Simulation summary

| formula | symmetry | case | method | lowest phonon frequency at 17.5% shear strain (small-supercell wavevectors, translational modes excluded, negative if imaginary) [THz] |
|---|---|---|---|---|
| cubic rhodium metal | Fm3̄m, cubic | fully relaxed (111)[1̄1̄2] shear deformation | r²SCAN | 0.19 |